r²SCAN predicts that the (100) facet of cubic S1 Se7 Zn8 [F-43m] has an E_surf of 0.61 J m⁻².
r2SCAN+rVV10 predicts that the (20-1) facet of monoclinic Nb4 Pd1 Rh2 Se12 [C2/m] has an E_surf of 0.19 J m⁻².
r²SCAN predicts that the (231) facet of orthorhombic Hf1 Ru1 Si1 [Ima2] has an E_surf of 2.21 J m⁻².
r²SCAN predicts that the (01-12) surface of CaSnO3 [R-3] has an E_surf of 1.14 J m⁻².